Calculations on ordered CdScIn₀.₅Ga₀.₅O₄ [#12] ((010) biaxial strain, ε∥ = -3%, ε⊥ = 0) with rev-vdW-DF2 (remark: doubtful) yield a hole mass (harmonic mean over directions) of 1.458 m_e.
With GGA-PBE, we obtain for Al₄CuPt [#123] (pressure: 6 GPa) a calculated band gap of 0.00 eV.